Computed values

Crystal; Space group; System; Functional; Remark; Result
In₂O₃ (amorphous); -; In atom (bonded to 6 O at 2.13 to 2.42 Å), defect-free, melt-quenched sample 3; LAK on r²SCAN geometries; "such values missed their lab check, which had only other elements; a learned potential made the glass"; ¹¹⁵In quadrupole coupling C_Q (eQV_zz/h) 134 MHz
H-terminated Si(001)-(2×1) except at the reaction site; -; reaction AsH3(g) → AsH2* + H* (dissociative adsorption) at neighbouring atoms of two dimers in one row (bare Si and bare Si), surface cell area 2.36 nm²; r²SCAN+rVV10; not checked against measurements; "E_ads before reaction (negative = bound) -0.67 eV; E_rxn (product vs. separated reactants) -2.72 eV"
4H-SiC; P6₃mc; point defect Tc_Si, Si(k) site, total magnetization 2 μ_B (q = +1) and 1 μ_B (q = 0); r2SCAN; -; "mass-weighted displacement ΔQ between charge states +1 and 0 0.81 amu^½ Å; largest single-atom relaxation between charge states +1 and 0 0.06 Å"
reaction Sc(Me-amd)(Cp)* → Sc(Me-amd)* + (Cp)* on Al/Sc-terminated Al3Sc(111); -; Me-amd: N,N'-dimethylacetamidinate; r²SCAN+rVV10//rev-vdW-DF2; this method puts whole depositions too far uphill; reaction energy at infinite separation of the adsorbed species 0.85 eV